DFT results

When In on P's site near the interface of Al2O3 on In-terminated InP(001) (1.1 Å into the InP from interface 2, the lower cation-terminated (001) face of InP against Al2O3, at a site bonded to 4 In) is calculated with HISS (remark: one site in one model; shallow levels aren't counted; includes a wider rearrangement of the stack), the stable charge with the Fermi level at the VBM of InP is 4 e and the stable charge with the Fermi level at the CBM of InP is -1 e.